compound; system; functional; result
P42/nmc tetragonal Hf0.5Zr0.5O2 containing 12.5% indium and 12.5% niobium on the metal sites; stress-free, one quasi-random Hf12Zr12In4Nb4O64 cell; r2SCAN+rVV10; "effective coordination number around Nb 5.0; mean bond length around Nb 1.960 Å; effective coordination number around O 3.0; mean bond length around O 2.111 Å"
niobium and nitrogen co-doped monoclinic HfO2 (P21/c) with cation-site and anion-site dopant fractions of 3.12% and 1.56% respectively; stress-free, one quasi-random Hf31NbO63N cell; r2SCAN+rVV10; "effective coordination number around Nb 6.3; mean bond length around Nb 2.056 Å; effective coordination number around Hf 6.7; mean bond length around Hf 2.126 Å; effective coordination number around O 3.4; mean bond length around O 2.125 Å"